an O dangling bond (backed by two Al) near the interface of amorphous Al2O3 on monolayer MoS2, 1.3 Å into the amorphous Al2O3 from interface 1 | HSE06+D3(BJ) (remark: one site in one model; a metastable level; the defect moves or rebonds away from this site; this method missed its lab check) | E(0/-1) − E$_v$, 1L-MoS$_2$ 0.37 eV
Hf_Mo near the interface of monolayer MoS$_2$ capped with amorphous HfO$_2$, 3.0 Å into the 2D MoS$_2$ monolayer from interface 2, 6 S nearest neighbours | TASK (remark: one site in one model) | E(-1/-2) − E$_v$, 1L-MoS$_2$ 1.15 eV
interstitial H near the interface of amorphous SiO2 on monolayer MoS2, 7.7 Å into the amorphous SiO2 from interface 2, bonded to 1 O at charge +1, bonded to 1 Si at charge -1 | r2SCAN+rVV10 (remark: one site in one model; a metastable level in HSE06; the same calculation in HSE06 missed its lab check) | E(0/-1) − E$_v$, 1L-MoS$_2$ 1.08 eV